FeVO3F (Cc) by r²SCAN+U → energy above the lowest-energy combination of other phases 31 meV per atom